baddeleyite-type hafnium dioxide, S_{O}–Cu_{i} complex, charge 0, spin 1/2, on the O site with 3 Hf at a mean 2.08 Å, about C1 symmetry, nucleus: O with 1 Cu at 1.98 Å and 3 Hf at 2.10 to 2.18 Å, 1.98 Å from the atom with the most spin by hybrid DFT (HSE06) (remark: this charge is never the stable one) → isotropic ¹⁷O hyperfine coupling a -26.6 MHz, axial ¹⁷O hyperfine coupling b (A∥ = a + 2b) -9.33 MHz, quadrupole coupling eQVzz/h of ¹⁷O -1.73 MHz, field-gradient asymmetry η 0.55, net spin on the atom (in its Voronoi cell) 0.059 electrons, net s spin on the atom (in its PAW sphere) 0.003 electrons
tetragonal rutile stannic oxide, N_{O}–N_{O} complex, charge +1, spin 1/2, about C1 symmetry, nucleus: O with 3 Sn at 2.04 to 2.10 Å, 2.68 Å from the atom with the most spin by PBEsol on HSE06 geometries (remark: this charge is never the stable one) → isotropic ¹⁷O hyperfine coupling a 2.76 MHz, axial ¹⁷O hyperfine coupling b (A∥ = a + 2b) -8.60 MHz, quadrupole coupling eQVzz/h of ¹⁷O 6.23 MHz, net spin on the atom (in its Voronoi cell) 0.050 electrons
α-Al2O3 (R-3c), interstitial Mo, charge +1, spin 1/2, about Ci symmetry, nucleus: O with 4 Al at 1.87 to 2.11 Å and 1 Mo at 2.14 Å, 2.14 Å from the atom with the most spin, mean of 2 alike by hybrid DFT (HSE06) → isotropic ¹⁷O hyperfine coupling a -0.11 MHz, axial ¹⁷O hyperfine coupling b (A∥ = a + 2b) -2.53 MHz, quadrupole coupling eQVzz/h of ¹⁷O 1.72 MHz, field-gradient asymmetry η 0.52, net spin on the atom (in its Voronoi cell) 0.019 electrons, net p spin on the atom (in its PAW sphere) 0.006 electrons
beta-gallia (C2/m, no. 12), Ca_{Ga}–Li_{Ga} complex, charge 0, spin 1/2, on the Ga site with 4 O at a mean 1.84 Å and the Ga site with 6 O at a mean 2.00 Å, about C1 symmetry, nucleus: O with 1 O at 1.31 Å, 1 Li at 1.92 Å and 1 Ga at 2.00 Å, 1.31 Å from the atom with the most spin by PBEsol on HSE06 geometries → isotropic ¹⁷O hyperfine coupling a -18.0 MHz, axial ¹⁷O hyperfine coupling b (A∥ = a + 2b) -69.5 MHz, quadrupole coupling eQVzz/h of ¹⁷O -13.7 MHz, net spin on the atom (in its Voronoi cell) 0.403 electrons
ordered Hf0.5Zr0.5O2 (Pc, no. 7), F_{O}–Ti_{Hf} complex, polar orthorhombic phase, Hf and Zr in alternate (001) planes, charge -1, spin 1, on the O site with 2 Hf and 1 Zr at a mean 2.11 Å, about C1 symmetry, nucleus: O with 1 Hf at 2.10 Å, 2 Zr at 2.13 to 2.18 Å and 1 Ti at 2.20 Å, 2.2 Å from the atom with the most spin by PBEsol on HSE06 geometries → isotropic ¹⁷O hyperfine coupling a 1.81 MHz, axial ¹⁷O hyperfine coupling b (A∥ = a + 2b) -1.33 MHz, net spin on the atom (in its Voronoi cell) 0.041 electrons
m-zirconium oxide, Te_{O} center, charge +1, spin 1/2, on the O site with 3 Zr at a mean 2.09 Å, about C1 symmetry, nucleus: O with 4 Zr at 2.18 to 2.30 Å and 1 O at 2.51 Å, 2.88 Å from the atom with the most spin by r2SCAN on HSE06 geometries (remark: this charge is never the stable one; in a test radical the isotropic part was over 25% off the all-electron value) → isotropic ¹⁷O hyperfine coupling a -30.1 MHz, axial ¹⁷O hyperfine coupling b (A∥ = a + 2b) -7.23 MHz
rutile germanium oxide, Ir_{Ge} center, charge 0, spin 1/2, about D2h symmetry, nucleus: O with 2 Ge at 1.88 Å and 1 Ir at 1.94 Å, 1.94 Å from the atom with the most spin, mean of 2 alike by PBEsol on HSE06 geometries → isotropic ¹⁷O hyperfine coupling a -3.01 MHz, axial ¹⁷O hyperfine coupling b (A∥ = a + 2b) -15.5 MHz, quadrupole coupling eQVzz/h of ¹⁷O 6.58 MHz, net spin on the atom (in its Voronoi cell) 0.099 electrons
alpha-quartz silicon dioxide, Zr_{Si}–O_{i} complex, charge +1, spin 1/2, about C1 symmetry, nucleus: O with 1 O at 1.31 Å and 1 Zr at 2.32 Å, part of the defect and with the most spin by hybrid DFT (HSE06) → isotropic ¹⁷O hyperfine coupling a -48.7 MHz, axial ¹⁷O hyperfine coupling b (A∥ = a + 2b) -111 MHz, quadrupole coupling eQVzz/h of ¹⁷O 17.0 MHz, field-gradient asymmetry η 0.67, net spin on the atom (in its Voronoi cell) 0.644 electrons, net s spin on the atom (in its PAW sphere) 0.010 electrons
bixbyite indium sesquioxide, C_{O}–H_{i} complex, charge 0, spin 1/2, about C1 symmetry, nucleus: O with 4 In at 2.15 to 2.24 Å, 2.94 Å from the atom with the most spin by DD-PBE0 on HSE06 geometries (remark: this charge is never the stable one) → isotropic ¹⁷O hyperfine coupling a -38.0 MHz, axial ¹⁷O hyperfine coupling b (A∥ = a + 2b) -14.7 MHz, quadrupole coupling eQVzz/h of ¹⁷O -1.27 MHz, net spin on the atom (in its Voronoi cell) 0.088 electrons
cubic yttrium(III) oxide (Ia-3, no. 206), Al_{Y}–H_{i} complex, charge +2, spin 1/2, on the Y site with 6 O at a mean 2.28 Å, about C1 symmetry, nucleus: O with 1 Al at 1.82 Å and 3 Y at 2.38 to 2.60 Å, 2.93 Å from the atom with the most spin by DD-PBE0 on HSE06 geometries → isotropic ¹⁷O hyperfine coupling a -4.85 MHz, axial ¹⁷O hyperfine coupling b (A∥ = a + 2b) -6.26 MHz, quadrupole coupling eQVzz/h of ¹⁷O -2.52 MHz, net spin on the atom (in its Voronoi cell) 0.034 electrons
HfSiO4 (I41/amd), F on O's site next to Si on Hf's site, charge 0, spin 1/2, about C1 symmetry, nucleus: O with 2 Si at 1.66 to 1.74 Å and 1 Hf at 2.35 Å, 1.74 Å from the atom with the most spin by DD-PBE0 on HSE06 geometries → isotropic ¹⁷O hyperfine coupling a -78.5 MHz, axial ¹⁷O hyperfine coupling b (A∥ = a + 2b) -8.24 MHz, quadrupole coupling eQVzz/h of ¹⁷O -5.00 MHz, net spin on the atom (in its Voronoi cell) 0.052 electrons
rutile TiO2 (P42/mnm), Ag on Ti's site, charge 0, spin 1/2, about D2h symmetry, nucleus: O with 2 Ti at 1.92 to 2.01 Å and 1 Ag at 2.01 Å, 2.01 Å from the atom with the most spin, mean of 4 alike by r2SCAN on HSE06 geometries (remark: this charge is never the stable one; in a test radical the isotropic part was over 25% off the all-electron value) → isotropic ¹⁷O hyperfine coupling a -14.7 MHz, axial ¹⁷O hyperfine coupling b (A∥ = a + 2b) -6.27 MHz